According to rev-vdW-DF2, the reaction between adsorbed Co(acac)3 and one O adatom that leaves Co(CH3C(O)CHC(CH2)O)(acac)2 and OH bound to Co(0001) (acac: acetylacetonate) (remark: this method puts whole depositions too far uphill) has a reaction energy (each species adsorbed separately) of 0.07 eV.
At the rev-vdW-DF2 level, dissociation of adsorbed SiBrCl into SiCl* and Br* on Si-terminated Mo5Si3(110) (remark: not checked against measurements) shows a reaction energy (each species adsorbed separately) of -0.46 eV.
According to r2SCAN+rVV10//rev-vdW-DF2, the surface reaction Ti(CH3)Cl3* + H* → TiCl3* + CH4* on an Si/Ti-terminated C54-TiSi2(131) slab in the a < b < c axis setting (remark: this method puts whole depositions too far uphill) has a reaction energy (each species adsorbed separately) of -1.38 eV.
At the rev-vdW-DF2 level, dissociation of adsorbed cyclo[CH(CH3)CH2N(CH3)2SiHO] into cyclo[CH(CH3)CH2N(CH3)2SiO]* and H* on Ni(111) (remark: not checked against measurements) shows a reaction energy (each species adsorbed separately) of -0.35 eV.
At the r2SCAN+rVV10//rev-vdW-DF2 level, the reaction CH2CC* → CHCC* + H* on Al/Cu-terminated θ-CuAl2(101) (remark: not checked against measurements; the surface itself rearranges) shows a reaction energy (each species adsorbed separately) of 0.22 eV.
According to optB88-vdW//rev-vdW-DF2, the reaction CH3CH2OH* → CH3CH2O* + H* on Mo(110) precovered with 3.6 PF3 per nm² (1.12 nm² cell) (remark: not checked against measurements) has a reaction energy (each species adsorbed separately) of -1.33 eV.
According to optB88-vdW//rev-vdW-DF2, CH3CH2I* → CH2CH2I* + H* on Ir(111) already carrying 2.9 × 10¹⁴ CH2CHCH2/cm² (cell cross-section 1.03 nm^2) (remark: not checked against measurements; the layer rearranges into a higher form than its reference, and a lower one may exist) has a reaction energy (each species adsorbed separately) of 0.22 eV.
At the RPBE//rev-vdW-DF2 level, cyclo[CCCCHCHCH]* → CCHCHCHCC* on Rh(100) (remark: not checked against measurements) shows a reaction energy (each species adsorbed separately) of -1.37 eV.
According to optB88-vdW//rev-vdW-DF2, the reaction Ru(chd)(CO)2* → Ru(CO)2* + chd* on Al/Ru-terminated RuAl(110) (chd: 1,3-cyclohexadiene) (remark: this method puts whole depositions too far uphill) has a reaction energy (each species adsorbed separately) of 0.15 eV.
According to RPBE//r2SCAN+rVV10, the reaction Pt(MeCp)Me3 → Pt(MeCp)Me2* + Me* (dissociative adsorption) on bare W(110) (1.13 nm² cell) (remark: not checked against measurements) has a reaction energy (from the separated reactants to the product) of -2.42 eV.
At the rev-vdW-DF2 level, dissociation of adsorbed CH2NH into CHNH* and H* on Al-terminated NiAl(100) (remark: not checked against measurements) shows a reaction energy (each species adsorbed separately) of -0.24 eV.
At the rev-vdW-DF2//r2SCAN+rVV10 level, the etch step H(g) → H (on the site's own Si), with none of the surface's bonds parted (the first reaction of H• near the Si-Si chain bond of (*Si)(*SiF)2SiF) on F-terminated Si(110) (one F per surface Si atom) (supercell cross-section 1.25 nm²) (remark: not checked against measurements) shows a reaction energy (from the separated reactants to the product) of -0.84 eV.